We ran HISS on V_O with 2 added H near the a-HfO$_2$/a-InGa$_3$Zn$_2$O$_8$ interface (2.0 Å into the amorphous HfO2 from interface 1) (remark: one site in one model; shallow levels aren't counted; the passivant doesn't stay bonded at the defect; includes a wider rearrangement of the stack) and found that its charge state stable throughout the band gap of amorphous InGa$_3$Zn$_2$O$_8$ is 4 e.
We ran HSE06 on interstitial H atom in the vicinity of the a-Al$_2$O$_3$/a-InGa$_3$Zn$_2$O$_8$ interface (0.6 Å into the amorphous Al2O3 from interface 1, bonded to 1 O at charge +1, bonded to 2 O at charge -1) (remark: one site in one model; shallow levels aren't counted) and found that its charge state stable throughout the band gap of amorphous InGa$_3$Zn$_2$O$_8$ is 1 e.